Simulation summary

According to DFT (r2SCAN), Sb on GaAs(110) has an interface energy of 0.599 J/m².

According to DFT (r2SCAN), Zr on AlSb(110) has an interface energy of -0.191 J/m².